First-principles data

compound; system; method; remark; result
V_O–2H complex near the a-SiO2/β-Ga2O3(-201) interface; 1.0 Å deep, β-Ga2O3 side of interface 1; HSE06; "one site in one model; includes a wider rearrangement of the stack; its depth differs with its charge; this method missed its lab check"; ε(+2/0) above the β-Ga2O3 valence band maximum 3.34 eV
oxygen-vacancy–hydrogen complex near the interface of a-Al2O3-capped β-Ga2O3(-201); within non-crystalline Al2O3, 0.7 Å from interface no. 2; r2SCAN; "one site in one model; the passivant doesn't stay bonded at the defect; its depth differs with its charge; the same calculation in HSE06 missed its lab check"; ε(+3/+1) above the β-Ga2O3 valence band maximum 2.51 eV